With DFT-r2SCAN, we obtain for polar o-Hf0.5Zr0.5O2 co-doped on the cation sublattice with Gd (12.5%) and Ta (12.5%) (stress-free, one SQS (Hf12Zr12Gd4Ta4O64), homogeneous switching, polar layers become spacers and spacers become polar) (remark: not checked against measurements; another path to the same state is lower) a barrier height for polarization switching of 40.8 meV per formula unit. Calculations on the polar Pca2₁ phase of Hf0.5Zr0.5O2 with 6.25 cat.% Ti (σ = 0, Hf15Zr15Ti2O64 SQS (one configuration), lowest path found for P reversal of 32 f.u., no constraint on the path) with DFT-r2SCAN (remark: not checked against measurements) yield a barrier height for polarization switching of 48.6 meV per formula unit. Calculations on scandium-doped wurtzite AlN (25% of cation sites) (ε = +2% (biaxial), (0001) film, Al36Sc12N48 SQS supercell, collective wurtzite-to-wurtzite inversion via the layered-hexagonal geometry) with DFT (LDA) (remark: not checked against measurements) yield a barrier height for polarization switching of 111.6 meV per formula unit and an E_reversed − E_initial (dopants fixed in place) of 3.3 meV per formula unit. Calculations on the polar Pca2₁ phase of Hf0.25Zr0.75O2 with 6.25 cat.% Ce (σ = 0, Zr23Hf7Ce2O64 SQS (one configuration), lowest path found for P reversal of 32 f.u., no constraint on the path) with HSE06 on r2SCAN+rVV10 geometries (remark: not checked against measurements; its saddle is one of uniform reversal) yield a barrier height for polarization switching of 38.3 meV per formula unit. With HSE06 on r2SCAN+rVV10 geometries, we obtain for AlN (wurtzite), Zn content 16.7% and Ta content 8.33% of cation sites (σ = 0, Al36Zn8Ta4N48 SQS (one configuration), lowest path found for P reversal of 48 f.u., no constraint on the path) (remark: not checked against measurements) a barrier height for polarization switching of 77.8 meV per formula unit. Calculations on polar orthorhombic Hf0.5Zr0.5O2 (space group 29) with cation-site Y at 6.25% and compensating O vacancies on 1.56% of the O sublattice ((001) epitaxial film, biaxial strain of -3%, alloy modelled by one Hf15Zr15Y2O63 SQS, spatially uniform switching where the spacer layers turn polar and the polar layers turn into spacers) with HSE06 on r2SCAN+rVV10 geometries (remark: not checked against measurements) yield a barrier height for polarization switching of 49.4 meV per formula unit. Calculations on boron-doped wurtzite GaN (16.7% of cation sites) (ε = -2% (biaxial), (0001) film, Ga40B8N48 SQS supercell, collective wurtzite-to-wurtzite inversion via the layered-hexagonal geometry) with DFT-PBEsol (remark: not checked against measurements) yield a barrier height for polarization switching of 448.2 meV per formula unit and an E_reversed − E_initial (dopants fixed in place) of 4.7 meV per formula unit. With DFT-PBEsol, we obtain for polar orthorhombic (Pca21) ZrO2 with Y on 6.25% of the cation sites and compensating vacancies on 1.56% of the O sites ((111) film at -2% biaxial strain, one quasi-random Zr30Y2O63 cell, uniform polarization reversal with oxygen crossing the cation planes, through Pbcm) (remark: not checked against measurements) a barrier height for polarization switching of 123.9 meV per formula unit, an E_reversed − E_initial (dopants fixed in place) of 7.5 meV per formula unit and a Psp (half the switching charge along c) of 65.9 μC cm⁻². With DFT-r2SCAN, we obtain for polar orthorhombic HfO2 (space group 29) with cation-site Sr at 3.12% and compensating O vacancies on 1.56% of the O sublattice (biaxially strained (+2%) (111) film, single Hf31SrO63 SQS, coherent polarization reversal, O-crossing path through Pbcm (cation planes traversed)) (remark: not checked against measurements) a barrier height for polarization switching of 178.0 meV per formula unit, an E_reversed − E_initial (dopants fixed in place) of -1.2 meV per formula unit and a Psp (half the switching charge along c) of 71.4 μC cm⁻². With DFT (LDA), we obtain for polar o-HfO2 co-doped on the cation sublattice with La (12.5%) and Nb (12.5%) (cell relaxed to zero stress, single Hf24La4Nb4O64 SQS, all units switched together through Pbcm, oxygen penetrating the cation planes) (remark: not checked against measurements) a barrier height for polarization switching of 121.9 meV per formula unit, an E_reversed − E_initial (dopants fixed in place) of 4.9 meV per formula unit and a Psp (half the switching charge along c) of 68.4 μC cm⁻². Calculations on polar orthorhombic ZrO2 (space group 29) with cation-site Ca at 3.12% and compensating O vacancies on 1.56% of the O sublattice (+1% biaxially strained (001) film, disorder represented by a single Zr31CaO63 SQS, concerted polarization flip along the tetragonal pathway) with HSE06 on r2SCAN+rVV10 geometries (remark: not checked against measurements) yield a barrier height for polarization switching of 30.2 meV per formula unit. Calculations on polar orthorhombic HfO2 (space group 29) with cation-site In at 12.5% and compensating O vacancies on 3.12% of the O sublattice (stress-free, one SQS (Hf28In4O62), homogeneous switching, polar layers become spacers and spacers become polar) with HSE06 on r2SCAN+rVV10 geometries (remark: not checked against measurements) yield a barrier height for polarization switching of 64.5 meV per formula unit. Calculations on polar orthorhombic (Pca21) HfO2 ((111) film at 0% biaxial strain, uniform polarization reversal through the tetragonal structure) with DFT-r2SCAN (remark: not checked against measurements) yield a barrier height for polarization switching of 85.0 meV per formula unit and a Psp (half the switching charge along c) of 52.1 μC cm⁻². Calculations on scandium-doped wurtzite AlN (29.2% of cation sites) (σ = 0, Al34Sc14N48 SQS (one configuration), lowest path found for P reversal of 48 f.u., no constraint on the path) with DFT (LDA) (remark: not checked against measurements) yield a barrier height for polarization switching of 66.9 meV per formula unit. With DFT-r2SCAN, we obtain for magnesium-doped wurtzite ZnO (33.3% of cation sites) (ε = +1% (biaxial), (0001) film, Zn32Mg16O48 SQS supercell, collective wurtzite-to-wurtzite inversion via the layered-hexagonal geometry) (remark: not checked against measurements) a barrier height for polarization switching of 151.7 meV per formula unit and an E_reversed − E_initial (dopants fixed in place) of -0.1 meV per formula unit. Calculations on polar orthorhombic Hf0.5Zr0.5O2 (space group 29) with cation-site La at 6.25% and compensating O vacancies on 1.56% of the O sublattice ((111) film, equibiaxial strain +2%, one SQS realization (Hf15Zr15La2O63), lowest unconstrained path found for polarization switching in 32 f.u.) with DFT-r2SCAN (remark: not checked against measurements) yield a barrier height for polarization switching of 14.2 meV per formula unit.